Computed values

Task: estimate the MACE-MPA-0 (machine-learned potential) result for Ca2Sb2SeSr2 (I4/mmm).
Answer: VRH shear modulus G 17.03 GPa, isotropic Young's modulus in the Voigt–Reuss–Hill (VRH) scheme 43.47 GPa, c11 73.74 GPa, c12 5.91 GPa, c13 12.82 GPa and c33 81.30 GPa

Q: What does DFT (r2SCAN) give for Gd2Rh3Al (R-3m) (at 2.5 GPa)?
A: The density of electronic states g(E) within roughly 0.2 eV on either side of the Fermi level is 0.415 states/eV per atom, the spin polarization P close to the Fermi level is 11.88 % and the largest atomic spin magnetic moment is 7.122 μB.

Task: estimate the DFT (r2SCAN) result for NbIr2 (Cmcm).
Answer: density 17.32 g/cm³, mean distance to the closest neighbouring atom 2.735 Å, cell length a 2.828 Å, b-axis lattice constant 14.48 Å, lattice parameter c 4.472 Å and average distance from the Nb site to its 12 nearest neighbors 2.785 Å

Q: What does CHGNet 0.3.0 (machine-learned potential) give for NO2PbV (P4/mmm) (remark: without LO-TO splitting)?
A: The highest phonon wavenumber at q = 0 (without LO–TO splitting) is 438 1/cm.